First-principles data

Compound  Symmetry  System  Functional  V/N [Å³/atom]
Sn<sub>3</sub>PtS<sub>6</sub>Se<sub>2</sub>  P3m1  +2.4% [11-20] uniaxial strain  r2SCAN+D3(BJ)  23.1